First-principles data

4H-SiC (space group P63mc), Si self-interstitial (Si_i), 4H polytype, charge +3, spin 1/2, about C3v symmetry, nucleus: C with 4 Si at 1.87 to 1.90 Å, 4.7 Å from the atom with the most spin, mean of 3 alike by PBEsol on HSE06 geometries (remark: this charge is never the stable one) → ¹³C isotropic hyperfine parameter a_iso 6.34 MHz, ¹³C anisotropic hyperfine parameter b (A∥ = a + 2b) 0.85 MHz, spin density integrated over the atom's Voronoi cell 0.009 electrons
cubic diamond (C), substitutional F atom (F_C), charge 0, spin 3/2, about C3v symmetry, nucleus: C with 4 C at 1.54 to 1.55 Å, 2.53 Å from the atom with the most spin, mean of 3 alike by HSE06 (remark: a state with opposed spins is lower; not HSE06's ground state) → ¹³C isotropic hyperfine parameter a_iso 4.95 MHz, ¹³C anisotropic hyperfine parameter b (A∥ = a + 2b) -0.41 MHz, spin density integrated over the atom's Voronoi cell 0.018 electrons, local s-channel spin population (PAW-sphere projection) 0.002 electrons, l = 1 component of the spin population in the atom's PAW sphere 0.011 electrons
α-quartz SiO2 (space group P3221), C on O's site next to Mg on Si's site, charge 0, spin 1, about C1 symmetry, nucleus: C with 1 O at 1.35 Å and 1 Si at 1.84 Å, part of the defect and with the most spin by HSE06 (remark: the ground state is unsure) → ¹³C isotropic hyperfine parameter a_iso 191 MHz, ¹³C anisotropic hyperfine parameter b (A∥ = a + 2b) -39.1 MHz, spin density integrated over the atom's Voronoi cell 1.566 electrons, local s-channel spin population (PAW-sphere projection) 0.080 electrons, l = 1 component of the spin population in the atom's PAW sphere 0.785 electrons